crystal & space group & functional & calculated onset above band gap [eV] & onset of direct absorption at 10 per μm [eV] & direct absorption at 589 nm [per μm] & efficiency of an ideal solar cell 0.5 μm thick by direct absorption [%] \\
\hline
Cs2Rb2RuO4 & C2/m, no. 12 & r2SCAN shifted to the HSE06 gap & 0.12 & 3.58 & 1.7 & 7.8 \\
K(O2)F2 & C2/m & r2SCAN+rVV10 shifted to the HSE06 gap & 0.06 & 2.44 & 0.00 & 14.9 \\
BaAg2GeSe4 & I222, no. 23 & r2SCAN+rVV10 shifted to the HSE06 gap & 1.32 & 2.92 & 0.73 & 10.6 \\
Na4RhPu3S8 & R-3m, no. 166 & r2SCAN shifted to the HSE06 gap & 0.23 & 1.75 & 27 & 26.1 \\